Simulation summary

Within HSE06+D3(BJ), a two-dimensional crystal of rhombohedral Zr$_3$TaTe$_8$ (space group R$\bar{3}$m) (1 ML) (remark: doubtful) is found to have a work function of 4.68 eV.
The (100) surface of WV2IrO8 (space group Imm2) (9.8 Å film) was studied in HSE (remark: doubtful), where its work function equals 5.66 eV.